First-principles data

Within PBEsol, Pd13Si2 (P-1) is found to have a lowest zone-centre optic mode frequency (negative when imaginary) of 61.37 cm^-1.